Simulation summary

Compound; Symmetry; Theory; Transverse acoustic velocity vT in polycrystalline form [km/s]; θD^el [K]
HfMn₂Pt₉; P-3m1; PBEsol; 2.324; 314.1
Ca2GeO4; Fddd; PBEsol; 3.400; 471.8